Ni$_{14}$GaSb in P4/mmm, #123 was studied in DFT (r2SCAN), where its E$_f$ equals -0.1 eV per atom.
Rb$_{12}$Zn$_{17}$SnS$_{24}$ in C2, #5 was studied in DFT (r2SCAN), where its E$_f$ equals -1.1 eV per atom.
K$_2$Sc$_4$S$_5$ in P$\bar{3}$m1, #164 was studied in r2SCAN+rVV10, where its E$_f$ equals -1.9 eV per atom.
H3P7O9 in P1 was studied in DFT (r2SCAN), where its E$_f$ equals -1.4 eV per atom.
Within r2SCAN+rVV10, Hg$_4$Zn$_3$BeSe$_8$ in P222$_1$, #17 is found to have an E$_f$ of -0.5 eV per atom.
Within DFT (r2SCAN), CuInO3 in P63/mmc is found to have an E$_f$ of -1.2 eV per atom.
Ti$_{12}$(PO$_4$)N$_{12}$ in I$\bar{4}$3m, #217 was studied in DFT (r2SCAN), where its E$_f$ equals -2.0 eV per atom.
LaMoSbO$_6$ in P2$_1$/c, #14 was studied in DFT (r2SCAN), where its E$_f$ equals -2.4 eV per atom.
Within r2SCAN+rVV10, KCuZrSe$_3$ in Cmcm, #63 is found to have an E$_f$ of -1.3 eV per atom.
Within r2SCAN+rVV10, PbSn$_9$O$_{20}$ in P2/c, #13 is found to have an E$_f$ of -1.8 eV per atom.
Ca4Ti3O10 in Pmc21 was studied in hybrid DFT (HSE06), where its E$_f$ equals -3.2 eV per atom. As measured, Ca4Ti3O10 (Pbca) has a formation enthalpy of -5664.7 kJ/mol (298 K).
Within DFT (r2SCAN), KHf$_3$TaC$_3$S$_2$ in R3m, #160 is found to have an E$_f$ of -1.2 eV per atom.
Within DFT (PBEsol), LaZr$_{35}$ in P$\bar{6}$m2, #187 is found to have an E$_f$ of 0.0 eV per atom.
La$_3$V$_2$N$_6$ in I4/mmm, #139 was studied in DFT (r2SCAN), where its E$_f$ equals -1.5 eV per atom.
LiP$_3$H$_2$ in Pna2$_1$, #33 was studied in DFT (r2SCAN), where its E$_f$ equals -0.2 eV per atom.
Within r2SCANh, BeAl7Ta16O48 in Cmmm is found to have an E$_f$ of -3.1 eV per atom.